{"compound": "iron gold antimonide FeAuSb4", "space_group": "#14", "method": "DFT (PBEsol)", "shortest interatomic distance [Å]": 2.473}
{"compound": "In2S3", "space_group": "I41md", "method": "DFT (r2SCAN)", "cell parameter a [Å]": 7.290, "c-axis length [Å]": 11.58}
{"compound": "NpAl2", "space_group": "Fd-3m", "method": "PBEsol+SOC", "D(E) averaged from about 0.4 eV below to about 0.4 eV above EF [states/eV per atom]": 1.786, "highest spin magnetic moment among all atomic sites [μB]": 3.354, "max. abs. orbital moment on a single atom [μB]": 2.674, "experimental value": "ordered moment = 1.6 μB (MgCu2 type, for Np)"}
{"compound": "zirconium gallium carbide Zr2GaC", "space_group": "#166", "method": "DFT (PBEsol)", "D(E) averaged from about 0.2 eV below to about 0.2 eV above EF [states/eV per atom]": 0.353, "average Fermi velocity [10⁵ m/s]": 4.941}
{"compound": "Y6RuRh5", "space_group": "Cmmm", "method": "SG4", "D(E) averaged from about 0.4 eV below to about 0.4 eV above EF [states/eV per atom]": 0.421}
{"compound": "VW", "space_group": "Cmmm", "system": "(100) surface, 4.6 Å film", "method": "WC", "workfunction [eV]": 3.24}
{"compound": "Cs2 S3 Te1 Y2", "space_group": "#156", "system": "V_Y (q = 0) (next to 6 S), 32-atom cell", "method": "r2SCAN+D3(BJ)-ATM", "remark": "doubtful: the moment doesn't fit the electron count, so bands are partly filled on this k-mesh", "calculated maximum bandgap in the neighbourhood of the Fermi energy [eV]": 1.535, "calculated E_LUMO − E_HOMO [eV]": 0.000}
{"compound": "In2 P1 Sb1", "space_group": "#156", "method": "DFT (r2SCAN)", "cell parameter a [Å]": 4.394, "c-axis length [Å]": 21.76}
{"compound": "lithium titanium nitride Li2TiN2", "space_group": "#164", "system": "H_i (q = 0), 45-atom cell, from the pure elements", "method": "optB88-vdW", "remark": "doubtful: it includes the strain energy of another functional's geometry", "formation enthalpy [eV]": 2.22}
{"compound": "As3 In8 P1 Sb4", "space_group": "#6", "system": "V_As (q = 0) (site 3 of 3), 32-atom cell", "method": "DFT (r2SCAN)", "mean outward relaxation of the nearest neighbours around the defect [Å]": -0.263, "displacement d_max of the most displaced host atom [Å]": 0.974}
{"compound": "Bi2 Hf4 P1 Sb1", "space_group": "#164", "system": "As_Sb, 1 in 4", "method": "DFT (r2SCAN)", "D(E) averaged from about 0.4 eV below to about 0.4 eV above EF [states/eV per atom]": 0.305}
{"compound": "stannite CZGeSe", "space_group": "#121", "system": "Ta_Cu, 1 in 8", "method": "r2SCAN-L", "calculated E_LUMO − E_HOMO [eV]": 0.000}
{"compound": "vanadium telluride V3Te2", "space_group": "#139", "system": "v_V (q = 0) (9-fold site), 25-atom cell, Te-rich", "method": "rVV10", "formation enthalpy [eV]": 1.31}
{"compound": "Mg3ZnGa4", "space_group": "P-1", "system": "neutral Ga-on-Mg antisite (12-fold site), 32-atom cell", "method": "DFT (r2SCAN)", "D(E) averaged from about 0.4 eV below to about 0.4 eV above EF [states/eV per atom]": 0.326}
{"compound": "zirconium germanide Zr5Ge4", "space_group": "#193", "method": "r2SCAN+D3(BJ)-ATM", "D(E) averaged from about 0.4 eV below to about 0.4 eV above EF [states/eV per atom]": 0.479}
{"compound": "Ta-Mn-Fe compound Ta2MnFe", "space_group": "#123", "system": "(110) surface plane, 6.4 Å film", "method": "DFT (PBEsol)", "calculated bandgap energy [eV]": 0.00}
{"compound": "Ta-Nb-Pd-Ag compound TaNbPd10Ag4", "space_group": "#65", "method": "DFT (r2SCAN)", "mass density [g/cm³]": 11.72, "mean distance to the closest neighbouring atom [Å]": 2.752, "cell parameter a [Å]": 5.648, "cell parameter along the b axis [Å]": 15.72, "c-axis length [Å]": 5.648, "average distance from Nb to its 12 nearest neighbors [Å]": 2.765}
{"compound": "lanthanum zinc oxide La4Zn2O", "space_group": "#139", "method": "DFT (PBEsol)", "wavenumber of the lowest-lying optical phonon at the Brillouin zone centre (negative if imaginary) [cm^-1]": 51.79}
{"compound": "C1 N1 Sc4", "space_group": "#12", "system": "V_Sc (q = 0) (next to 2 C and 1 N), 36-atom cell", "method": "hybrid DFT (HSE06)", "D(E) averaged from about 0.4 eV below to about 0.4 eV above EF [states/eV per atom]": 0.384}
{"compound": "Ca-Cd-Ag compound Ca4CdAg3", "space_group": "#229", "method": "hybrid DFT (HSE06)", "calculated bandgap energy [eV]": 0.00}
{"compound": "As2 La3 S1", "space_group": "#164", "system": "(10-10) surface plane, 11.1 Å film", "method": "optPBE-vdW", "D(E) averaged from about 0.2 eV below to about 0.2 eV above EF [states/eV per atom]": 0.689}
{"compound": "Au-Ag-Zn compound Au5Ag4Zn", "space_group": "#123", "method": "SevenNet-0 (machine-learned potential)", "mean atomic volume [Å^3/atom]": 17.7}
{"compound": "indium gallium aluminum arsenide In4GaAlAs6", "space_group": "#21", "system": "Sn_In (site 1 of 2), 1 in 8", "method": "r2SCAN+rVV10+SOC", "remark": "doubtful: it includes the strain energy of another functional's geometry", "ΔE_sub [eV]": 1.21}
{"compound": "TaWIr6", "space_group": "P-6m2", "system": "neutral H interstitial, 24-atom cell, from the pure elements", "method": "hybrid DFT (HSE06)", "remark": "doubtful: it includes the strain energy of another functional's geometry", "formation enthalpy [eV]": 0.87}